Q: What does r2SCAN+U give for Bi2MnSnO6 in R3?
A: The Bi-projected mean phonon frequency is 99 cm-1, the Mn-projected mean phonon frequency is 192 cm-1, the Sn-projected mean phonon frequency is 206 cm-1 and the O-projected mean phonon frequency is 377 cm-1.

Q: What does r²SCAN give for La2Pd2O5 in P42/m?
A: The La-projected mean phonon frequency is 136 cm-1, the Pd-projected mean phonon frequency is 197 cm-1 and the O-projected mean phonon frequency is 412 cm-1.

Q: What does r²SCAN give for RhAsO4 in I41md?
A: The Rh-projected mean phonon frequency is 277 cm-1, the As-projected mean phonon frequency is 273 cm-1 and the O-projected mean phonon frequency is 499 cm-1.

Task: estimate the r2SCAN+U result for Cu2CoF6 in Cc.
Answer: Cu-projected mean phonon frequency 207 cm-1, Co-projected mean phonon frequency 211 cm-1 and F-projected mean phonon frequency 295 cm-1

Task: estimate the r²SCAN result for Ba3InRuIrO9 in P63mc.
Answer: Ba-projected mean phonon frequency 95 cm-1, In-projected mean phonon frequency 187 cm-1, Ru-projected mean phonon frequency 262 cm-1, Ir-projected mean phonon frequency 189 cm-1 and O-projected mean phonon frequency 373 cm-1

Q: What does r2SCAN+rVV10 give for stannic iodate in P-1?
A: The Sn-projected mean phonon frequency is 200 cm-1, the I-projected mean phonon frequency is 196 cm-1 and the O-projected mean phonon frequency is 413 cm-1.

Task: estimate the r²SCAN result for Sr2YZrO6 in P21/c.
Answer: arithmetic mean of the phonon frequencies 256 cm-1, Debye temp. (from avg. phonon frequency) 491 K, maximum phonon gap 35 cm-1, energy of zero-point lattice vibrations 47.6 meV/atom and specific heat cv at 298 K 0.475 J/(g K)

Q: What does r²SCAN give for Cu3GeO2(PO4)2 in P21/m?
A: The Cu-projected mean phonon frequency is 196 cm-1, the Ge-projected mean phonon frequency is 299 cm-1, the P-projected mean phonon frequency is 637 cm-1 and the O-projected mean phonon frequency is 509 cm-1.